PET-MAD-S 1.6 (machine-learned potential) run on rhombohedral ordered AlP0.5As0.5 (R3m) finished: shear modulus (VRH average) = 43.33 GPa, aggregate Young's modulus Y (VRH) = 108.5 GPa, C11 = 139.0 GPa, C12 = 44.16 GPa, C13 = 34.96 GPa, C33 = 149.5 GPa
rVV10 run on rhombohedral ordered InTe0.5Se0.5 (R3m) finished: shear modulus (VRH average) = 13.27 GPa, aggregate Young's modulus Y (VRH) = 34.02 GPa, C11 = 54.06 GPa, C12 = 18.21 GPa, C13 = 14.39 GPa, C33 = 36.59 GPa
SevenNet-0 (machine-learned potential) run on PdPtNi2 (Pmm2) finished: shear modulus (VRH average) = 47.61 GPa, aggregate Young's modulus Y (VRH) = 132.8 GPa, polycrystalline Poisson's ratio ν (Hill average) = 0.395, longitudinal acoustic velocity (polycrystalline average) = 4.572 km/s, transverse wave speed c_T in a polycrystalline solid = 1.904 km/s, Debye temperature from elastic constants = 271.1 K
GGA-PBE run on rhombohedral LiS2Y (R-3m) finished: shear modulus (VRH average) = 28.36 GPa, aggregate Young's modulus Y (VRH) = 71.23 GPa, C11 = 112.8 GPa, C12 = 31.62 GPa, C13 = 21.73 GPa
MACE-MPA-0 (machine-learned potential) run on rhombohedral O3ScTi (R3c) finished: shear modulus (VRH average) = 63.91 GPa, aggregate Young's modulus Y (VRH) = 171.9 GPa, C11 = 273.8 GPa, C12 = 148.1 GPa, C13 = 146.0 GPa, C33 = 237.0 GPa
LDA run on orthorhombic ordered CdSe0.25Te0.75 (Pmm2) finished: shear modulus (VRH average) = 15.45 GPa, aggregate Young's modulus Y (VRH) = 41.82 GPa, polycrystalline Poisson's ratio ν (Hill average) = 0.353, longitudinal acoustic velocity (polycrystalline average) = 3.393 km/s, transverse wave speed c_T in a polycrystalline solid = 1.615 km/s
rVV10 run on PdSeS (P21/c) finished: shear modulus (VRH average) = 20.30 GPa, aggregate Young's modulus Y (VRH) = 52.75 GPa, polycrystalline Poisson's ratio ν (Hill average) = 0.299, longitudinal acoustic velocity (polycrystalline average) = 3.541 km/s, transverse wave speed c_T in a polycrystalline solid = 1.895 km/s, Debye temperature from elastic constants = 227.3 K
MACE-MPA-0+D3(BJ) (machine-learned potential) run on monoclinic Hg3S2Se (C2) finished: shear modulus (VRH average) = 13.53 GPa, aggregate Young's modulus Y (VRH) = 34.53 GPa, polycrystalline Poisson's ratio ν (Hill average) = 0.276, longitudinal acoustic velocity (polycrystalline average) = 2.296 km/s, transverse wave speed c_T in a polycrystalline solid = 1.277 km/s, Debye temperature from elastic constants = 145.1 K
MACE-MPA-0 (machine-learned potential) run on rhombohedral AlCSiTa (R3m) finished: shear modulus (VRH average) = 29.43 GPa, aggregate Young's modulus Y (VRH) = 82.32 GPa, C11 = 232.0 GPa, C12 = 109.2 GPa, C13 = 77.33 GPa, C33 = 230.3 GPa
Stillinger-Weber (force field) run on trigonal Cd3S3SeZn (P3m1) finished: shear modulus (VRH average) = 39.90 GPa, aggregate Young's modulus Y (VRH) = 99.27 GPa, C11 = 120.3 GPa, C12 = 38.41 GPa, C13 = 34.70 GPa, C33 = 125.6 GPa
MACE-MPA-0 (machine-learned potential) run on cubic ordered PtIn1.25Ga0.75 (P-43m) finished: shear modulus (VRH average) = 18.26 GPa, aggregate Young's modulus Y (VRH) = 51.08 GPa, C11 = 106.4 GPa, C12 = 73.07 GPa, C44 = 19.41 GPa, polycrystalline Poisson's ratio ν (Hill average) = 0.399
PET-OMAD-S (machine-learned potential) run on tetragonal AsNb (I41md) finished: shear modulus (VRH average) = 75.13 GPa, aggregate Young's modulus Y (VRH) = 194.0 GPa, C11 = 242.4 GPa, C12 = 147.4 GPa, C13 = 109.9 GPa, C33 = 195.8 GPa